Task: estimate the PBEsol result for HfZr2Fe6Al3 (Immm).
Answer: mean Zr–neighbor distance (8 nearest neighbors) 2.586 Å

Q: What does r²SCAN+D3(BJ) give for ZrS3 (P21/m)?
A: The mean Zr–neighbor distance (8 nearest neighbors) is 2.636 Å.

Q: What does r2SCAN give for Zr2Nb9 (C2/m)?
A: The mean Zr–neighbor distance (8 nearest neighbors) is 2.979 Å.

Q: What does HSE06+D3 give for ordered Zr0.25Ti0.75Se3 (Cm)?
A: The mean Zr–neighbor distance (8 nearest neighbors) is 2.743 Å and the mean Ti–neighbor distance (8 nearest neighbors) is 2.659 Å.

Task: estimate the PBEsol result for Hf2ZrFe6Al3 (Immm).
Answer: mean Zr–neighbor distance (8 nearest neighbors) 2.582 Å